## HfF4(100), ligand transfer F* + AlCl3 → Cl* + AlFCl2, which hands Cl to a top Hf atom (originally bonded to 6 F), 1.52 nm² cell
r2SCAN+rVV10 results
remark: not checked against measurements
energy of the most strongly bound state found (relative to the separated reactants): -2.22 eV
reaction energy (from the most strongly bound state found to the separated products): 2.22 eV

## fluorinated β-Ga2O3 (010) surface with an F coverage of 11.6 nm⁻², ligand transfer F* + CCl4 → Cl* + CFCl3, which hands Cl to a top Ga atom (originally bonded to 3 F and 2 O), 1.37 nm² cell
r2SCAN+rVV10 results
remark: not checked against measurements; the surface is metastable, as it has a lower form
energy of the most strongly bound state found (relative to the separated reactants): -1.25 eV

## ZnF2(110) plus one ZnF2 unit, ligand transfer F* + Hhfac → hfac* + HF, which hands hfac to the added Zn atom (originally bonded to 5 F), 1.65 nm² cell
RPBE//r2SCAN+rVV10 results
remark: not checked against measurements
energy of the most strongly bound state found (relative to the separated reactants): -0.53 eV
reaction energy (from the most strongly bound state found to the separated products): 0.53 eV

## fluorinated monoclinic HfO2(-111) surface at a F coverage of 18.3 nm⁻², ligand transfer F* + TiCl4 → Cl* + TiFCl3, which hands Cl to a top Hf atom (originally bonded to 5 F and 3 O; already with 2 Cl in place of as many F; already 2.8 Å from its original site), 1.31 nm² cell
HSE06-D3(BJ)//r2SCAN+rVV10 results
remark: not checked against measurements; the starting surface has a lower form; the surface is metastable, as it has a lower form
energy of the most strongly bound state found (relative to the separated reactants): -1.64 eV
reaction energy (from the most strongly bound state found to the separated products): 1.82 eV

## MgF2(110), ligand transfer F* + SiCl3(CH3) → Cl* + SiFCl2(CH3), which hands Cl to a top Mg atom (originally bonded to 5 F), 1.58 nm² cell
HSE06-D3(BJ)//r2SCAN+rVV10 results
remark: not checked against measurements
energy of the most strongly bound state found (relative to the separated reactants): -1.38 eV

## GaF3(01-12) plus one GaF3 unit, ligand transfer F* + AlCl(CH3)2 → CH3* + AlFCl(CH3), which hands CH3 to the added Ga atom (originally bonded to 6 F), 2.01 nm² cell
HSE06-D3(BJ)//r2SCAN+rVV10 results
remark: not checked against measurements
energy of the most strongly bound state found (relative to the separated reactants): -3.77 eV
reaction energy (from the most strongly bound state found to the separated products): 2.29 eV

## CdF2(111), ligand transfer F* + TiCl4 → Cl* + TiFCl3, which hands Cl to a top Cd atom (originally bonded to 7 F), 1.50 nm² cell
rev-vdW-DF2//r2SCAN+rVV10 results
remark: not checked against measurements
energy of the most strongly bound state found (relative to the separated reactants): -1.90 eV
reaction energy (from the most strongly bound state found to the separated products): 0.96 eV

## α-AlF3(01-12) at the pentacoordinated surface site, ligand transfer F* + SiCl4 → Cl* + SiFCl3, which hands Cl to a top Al atom (originally bonded to 5 F; already with 1 Cl in place of as many F), 1.92 nm² cell
rev-vdW-DF2//r2SCAN+rVV10 results
remark: not checked against measurements
energy of the most strongly bound state found (relative to the separated reactants): -1.02 eV

## fluorinated wurtzite ZnO(10-10), with 11.9 F per nm², ligand transfer F* + Al(CH3)3 → CH3* + AlF(CH3)2, which hands CH3 to a top Zn atom (originally bonded to 4 F and 1 O; already with 1 CH3 in place of as many F; already 4.5 Å from its original site), 1.34 nm² cell
HSE06-D3(BJ)//r2SCAN+rVV10 results
remark: not checked against measurements; the surface is metastable, as it has a lower form
energy of the most strongly bound state found (relative to the separated reactants): -2.26 eV
reaction energy (from the most strongly bound state found to the separated products): 1.86 eV

## amorphous Al2O3 with 7.2×10¹⁴ F atoms/cm², ligand transfer F* + SiCl2(CH3)2 → Cl* + SiFCl(CH3)2, which hands Cl to a top Al atom (originally bonded to 2 O and 2 F), 1.11 nm² cell
r2SCAN+rVV10 results
remark: not checked against measurements; one patch of a glass that a learned potential made; the surface is metastable, as it has a lower form
energy of the most strongly bound state found (relative to the separated reactants): -1.26 eV
reaction energy (from the most strongly bound state found to the separated products): 1.02 eV